Q: What does a learned potential give for amorphous Si48Y44Ta8 oxynitride with 30% N?
A: The density ρ is 4.442 g/cm3, the number density is 75.518 atoms/nm³ and the mean cation coordination number is 5.273.

Task: estimate the r2SCAN+rVV10 result for amorphous aluminum silicon oxynitride (Al0.65Si0.35O1.117N0.372) (remark: a learned potential made the glass).
Answer: density ρ 2.97 g/cm3